crystal  case  functional  remark  result
bare W(110)  reaction [C2H3O2]* + AlMe3 → Me* + [C2H3O2]AlMe2* (AlMe3 = trimethylaluminium) at a full inhibitor layer of acetic acid (bound by AcOH → C2H3O2* + ½ H2; 7.4 per nm²), less one molecule per cell,, 1.48 nm² cell  r2SCAN+rVV10  not checked against measurements; from a constrained structure, not a true saddle  transition-state energy (relative to the separated reactants) 2.16 eV; activation barrier (from the adsorbed state) 2.60 eV
amorphous Si3N4 with 4.3 NH2 and 4.3 NH per nm²  reaction [C2H2N3]* + Mo(CO)6 → [C2H2N3]Mo(CO)5* + CO at a full inhibitor layer of 1,2,4-triazole (bound by triazole + NH2* → C2H2N3* + NH3; 3.4 per nm²), less one molecule per cell,, 1.16 nm² cell  ωB97M-V//r2SCAN+rVV10  not checked against measurements; its edge-sharing tetrahedra may be unusually reactive; one patch of a glass that a learned potential made; the slab has a lower form  transition-state energy (relative to the separated reactants) 0.48 eV; activation barrier (from the adsorbed state) 1.27 eV; reaction energy (from the separated reactants to the adsorbed products) -0.42 eV; reaction energy (from the separated reactants to the separated products) -0.12 eV